cubic diamond (carbon), iron interstitial defect, charge +1, 1 unpaired electron, no free-carrier scattering; PBEsol (partly with r2SCAN force constants) + T-matrix and Boltzmann transport (remark: the same calculation in r2SCAN missed its lab check on dopants that give free carriers; leaves out scattering by the defect's spin or reorientation; from a small supercell, whose images affect the defect strongly); phonon thermal conductivity at 300 K and a defect density of 1 × 10¹⁷ cm⁻³: 2280 W m⁻¹ K⁻¹; lattice thermal conductivity at 300 K for a defect concentration of 1 × 10¹⁸ cm⁻³: 2060 W m⁻¹ K⁻¹; lattice thermal conductivity at 300 K for a defect concentration of 1 × 10¹⁹ cm⁻³: 1240 W m⁻¹ K⁻¹; lattice thermal conductivity at 300 K for a defect concentration of 1 × 10²⁰ cm⁻³: 417 W m⁻¹ K⁻¹
β-gallium sesquioxide [#12], scandium substitutional on gallium, octahedral Ga site, neutral, averaged over directions; r2SCAN + T-matrix and Boltzmann transport (remark: this method missed its lab check); phonon thermal conductivity at 300 K and a defect density of 1 × 10¹⁷ cm⁻³: 18.7 W m⁻¹ K⁻¹; lattice thermal conductivity at 300 K for a defect concentration of 1 × 10¹⁸ cm⁻³: 18.7 W m⁻¹ K⁻¹; lattice thermal conductivity at 300 K for a defect concentration of 1 × 10¹⁹ cm⁻³: 18.7 W m⁻¹ K⁻¹; lattice thermal conductivity at 300 K for a defect concentration of 1 × 10²⁰ cm⁻³: 18.2 W m⁻¹ K⁻¹; lattice thermal conductivity at 300 K for a defect concentration of 1 × 10²¹ cm⁻³: 14.9 W m⁻¹ K⁻¹
diamond cubic elemental silicon, boron interstitial defect, charge +1, no free-carrier scattering, 1e20 defects/cm³; HSE06 (partly with r2SCAN force constants) + T-matrix and Boltzmann transport (remark: the same calculation in r2SCAN missed its lab check on dopants that give free carriers; from a small supercell, whose images affect the defect strongly); lattice thermal conductivity at 300 K with defect scattering from force-constant changes only (defect mass neglected): 121 W m⁻¹ K⁻¹
rhombohedral ZnInGaO₄ (IGZO) [#160], oxygen monovacancy (V_O), ordered model, (3 Ga + 1 Zn)-coordinated O site, neutral, averaged over directions; HSE06 (partly with r2SCAN force constants) + T-matrix and Boltzmann transport (remark: the same calculation in r2SCAN missed its lab check; the real, disordered material conducts heat much less well; a lower structure may have been missed; this charge state may not be the stable one); phonon thermal conductivity at 300 K and a defect density of 1 × 10¹⁷ cm⁻³: 25.4 W m⁻¹ K⁻¹; lattice thermal conductivity at 300 K for a defect concentration of 1 × 10¹⁸ cm⁻³: 25.3 W m⁻¹ K⁻¹; lattice thermal conductivity at 300 K for a defect concentration of 1 × 10¹⁹ cm⁻³: 24.8 W m⁻¹ K⁻¹; lattice thermal conductivity at 300 K for a defect concentration of 1 × 10²⁰ cm⁻³: 21.6 W m⁻¹ K⁻¹; lattice thermal conductivity at 300 K for a defect concentration of 1 × 10²¹ cm⁻³: 13.8 W m⁻¹ K⁻¹
diamond-cubic germanium, carbon interstitial defect, charge +1, 1 unpaired electron, no free-carrier scattering, 1e20 defects/cm³; HSE06 (partly with r2SCAN force constants) + T-matrix and Boltzmann transport (remark: the same calculation in r2SCAN missed its lab check on dopants that give free carriers; leaves out scattering by the defect's spin or reorientation; rough, as its electronic state depends on the k-points); lattice thermal conductivity κ_L at 300 K for a boundary mean free path of 20 nm: 6.90 W m⁻¹ K⁻¹; lattice thermal conductivity κ_L at 300 K for a boundary mean free path of 100 nm: 12.9 W m⁻¹ K⁻¹; lattice thermal conductivity κ_L at 300 K for a boundary mean free path of 1000 nm: 20.4 W m⁻¹ K⁻¹
wurtzite aluminium nitride [#186], titanium substitutional on aluminum, neutral, 1 unpaired electron, 1e20 defects/cm³, averaged over directions; HSE06 (partly with r2SCAN force constants) + T-matrix and Boltzmann transport (remark: the same calculation in r2SCAN missed its lab check; leaves out scattering by the defect's spin or reorientation); lattice thermal conductivity κ_L at 300 K for a boundary mean free path of 20 nm: 30.5 W m⁻¹ K⁻¹; lattice thermal conductivity κ_L at 300 K for a boundary mean free path of 100 nm: 65.6 W m⁻¹ K⁻¹; lattice thermal conductivity κ_L at 300 K for a boundary mean free path of 1000 nm: 112 W m⁻¹ K⁻¹
4H-carborundum, indium substitutional on carbon, 4H polytype, hexagonal (h) C site, charge +2, 3 unpaired electrons, no free-carrier scattering, averaged over directions; r2SCAN + T-matrix and Boltzmann transport (remark: this method missed its lab check on dopants that give free carriers; the defect's scattering is probably a little low; leaves out scattering by the defect's spin or reorientation); phonon thermal conductivity at 300 K and a defect density of 1 × 10¹⁷ cm⁻³: 426 W m⁻¹ K⁻¹; lattice thermal conductivity at 300 K for a defect concentration of 1 × 10¹⁸ cm⁻³: 410 W m⁻¹ K⁻¹; lattice thermal conductivity at 300 K for a defect concentration of 1 × 10¹⁹ cm⁻³: 322 W m⁻¹ K⁻¹; lattice thermal conductivity at 300 K for a defect concentration of 1 × 10²⁰ cm⁻³: 144 W m⁻¹ K⁻¹
B1 magnesium monoxide, arsenic substitutional on magnesium, charge +1, no free-carrier scattering, 1e20 defects/cm³; r2SCAN + T-matrix and Boltzmann transport (remark: this method missed its lab check on dopants that give free carriers); κ_lat at 300 K with the defects modeled as pure mass disorder: 45.2 W m⁻¹ K⁻¹